Relaxed structures from a DFT study of CH3N adsorbed on Pt(111)

They can include metastable forms and reference structures, such as a clean host or a free molecule. Learned potentials proposed many of the starting structures, and made any amorphous part.

A slab (CH3NPt76), relaxed in rev-vdW-DF2 with the first 38 atoms held:
81
Lattice="12.1874 0 0 -6.0937 10.5546 0 0 0 22.5" pbc="T T F"
Pt 0 0 6
Pt 4.811 0.555 6
Pt 9.622 1.111 6
Pt 2.245 1.667 6
Pt 7.056 2.222 6
Pt -0.321 2.777 6
Pt 4.49 3.333 6
Pt 9.301 3.889 6
Pt 1.924 4.444 6
Pt 6.735 5 6
Pt -0.641 5.555 6
Pt 4.169 6.111 6
Pt -3.207 6.666 6
Pt 1.604 7.222 6
Pt 6.414 7.777 6
Pt -0.962 8.333 6
Pt 3.849 8.888 6
Pt -3.528 9.444 6
Pt 1.283 9.999 6
Pt 3.207 0.37 8.283
Pt 8.018 0.926 8.283
Pt 0.641 1.481 8.283
Pt 5.452 2.037 8.283
Pt 10.263 2.592 8.283
Pt 2.886 3.148 8.283
Pt 7.697 3.703 8.283
Pt 0.321 4.259 8.283
Pt 5.132 4.814 8.283
Pt -2.245 5.37 8.283
Pt 2.566 5.925 8.283
Pt 7.377 6.481 8.283
Pt 0 7.036 8.283
Pt 4.811 7.592 8.283
Pt -2.566 8.147 8.283
Pt 2.245 8.703 8.283
Pt -5.132 9.258 8.283
Pt -0.321 9.814 8.283
Pt 4.49 10.369 8.283
Pt 1.609 0.18 10.538
Pt 6.414 0.738 10.534
Pt 3.847 1.848 10.537
Pt 8.663 2.406 10.538
Pt 6.085 3.517 10.537
Pt 8.341 5.179 10.538
Pt 5.765 6.288 10.532
Pt 3.208 7.406 10.538
Pt -4.157 7.951 10.534
Pt 0.645 8.51 10.538
Pt 5.456 9.08 10.534
Pt -1.918 9.612 10.537
Pt 2.897 10.192 10.539
Pt 11.244 1.323 10.581
Pt 1.281 2.965 10.567
Pt -1.272 4.07 10.565
Pt 3.498 4.622 10.582
Pt 0.961 5.729 10.566
Pt -1.582 6.818 10.582
Pt 4.824 0.554 12.834
Pt 9.611 1.101 12.84
Pt 2.28 1.628 12.825
Pt 7.053 2.219 12.829
Pt 4.519 3.324 12.841
Pt 9.261 3.886 12.823
Pt 6.736 5.009 12.835
Pt 4.199 6.126 12.839
Pt -3.226 6.678 12.842
Pt 1.63 7.268 12.823
Pt 6.423 7.777 12.822
Pt -0.96 8.36 12.842
Pt 3.862 8.893 12.833
Pt -3.52 9.436 12.838
Pt 1.285 10.015 12.83
Pt 6.106 10.529 12.836
Pt -0.35 2.689 12.939
Pt 2.029 4.458 12.937
Pt -0.694 5.636 12.935
N 0.328 4.263 13.997
C 0.325 4.262 15.459
H 0.944 3.429 15.825
H -0.707 4.142 15.821
H 0.736 5.216 15.824

A slab (CH3NPt76), relaxed in rev-vdW-DF2 with the first 38 atoms held:
81
Lattice="12.1874 0 0 -6.0937 10.5546 0 0 0 22.5" pbc="T T F"
Pt 0 0 6
Pt 4.811 0.555 6
Pt 9.622 1.111 6
Pt 2.245 1.667 6
Pt 7.056 2.222 6
Pt -0.321 2.777 6
Pt 4.49 3.333 6
Pt 9.301 3.889 6
Pt 1.924 4.444 6
Pt 6.735 5 6
Pt -0.641 5.555 6
Pt 4.169 6.111 6
Pt -3.207 6.666 6
Pt 1.604 7.222 6
Pt 6.414 7.777 6
Pt -0.962 8.333 6
Pt 3.849 8.888 6
Pt -3.528 9.444 6
Pt 1.283 9.999 6
Pt 3.207 0.37 8.283
Pt 8.018 0.926 8.283
Pt 0.641 1.481 8.283
Pt 5.452 2.037 8.283
Pt 10.263 2.592 8.283
Pt 2.886 3.148 8.283
Pt 7.697 3.703 8.283
Pt 0.321 4.259 8.283
Pt 5.132 4.814 8.283
Pt -2.245 5.37 8.283
Pt 2.566 5.925 8.283
Pt 7.377 6.481 8.283
Pt 0 7.036 8.283
Pt 4.811 7.592 8.283
Pt -2.566 8.147 8.283
Pt 2.245 8.703 8.283
Pt -5.132 9.258 8.283
Pt -0.321 9.814 8.283
Pt 4.49 10.369 8.283
Pt 1.608 0.179 10.537
Pt 6.421 0.745 10.531
Pt 11.228 1.292 10.537
Pt 3.854 1.856 10.54
Pt 1.278 2.962 10.538
Pt 3.527 4.628 10.539
Pt 0.959 5.738 10.53
Pt 3.215 7.402 10.537
Pt 0.641 8.514 10.538
Pt 5.459 9.065 10.53
Pt -1.921 9.63 10.538
Pt 2.892 10.186 10.538
Pt 8.67 2.421 10.567
Pt 6.104 3.531 10.565
Pt -1.298 4.069 10.566
Pt 8.341 5.183 10.572
Pt 5.785 6.277 10.566
Pt -1.619 6.848 10.565
Pt -4.157 7.946 10.564
Pt 0.006 0.012 12.834
Pt 4.813 0.563 12.829
Pt 9.634 1.102 12.837
Pt 2.249 1.675 12.828
Pt 7.045 2.183 12.83
Pt -0.3 2.775 12.838
Pt 4.482 3.335 12.837
Pt 1.936 4.445 12.834
Pt -0.585 5.565 12.827
Pt 4.163 6.121 12.84
Pt 1.616 7.234 12.83
Pt 6.391 7.822 12.83
Pt -0.947 8.348 12.833
Pt 3.849 8.893 12.835
Pt -3.524 9.468 12.834
Pt 1.298 9.995 12.828
Pt 9.348 3.841 12.967
Pt 6.674 4.997 12.969
Pt -3.174 6.74 12.968
N 8.347 5.192 14.06
C 8.348 5.191 15.521
H 7.936 4.237 15.882
H -2.807 5.311 15.881
H 7.728 6.025 15.884
